Computed values

compound & space group & functional & result \\
\hline
AgAuCuLa & R3m, rhombohedral & HSE & D(E) averaged from about 0.2 eV below to about 0.2 eV above EF 0.479 states/eV per atom; mean Fermi speed 5.467 10⁵ m/s \\
Li3Sc3Ag3Al2Ga & Imm2 & r²SCAN & maximum distance from Ga to its first-shell neighbors 2.816 Å \\
SnHf3CGe3 & P3m1 & HSE & computed E_gap 0.00 eV \\
AuPdAgMg & Pmmm, orthorhombic & DFT-LDA & cell volume per atom 15.6 Å³/atom \\